{"compound": "adsorbed Cu monomer on clean NiSi(010) (Miller indices referred to the Pnma cell with shortest edge b)", "method": "r²SCAN+rVV10", "remark": "the adatom is metastable, as it's lower once it enters or rearranges the surface; the thin slab distorts; the surface is metastable, as it has a lower form", "distance to the closest Si atom at the energetically most favorable site [Å]": 2.28, "height above the topmost atom of the clean surface at the most stable adsorption site [Å]": 0.61, "Bader charge at the most stable site [e]": -0.06, "adatom local spin magnetic moment, magnitude, by Hirshfeld analysis at the energetically most favorable site [μB]": 0.00}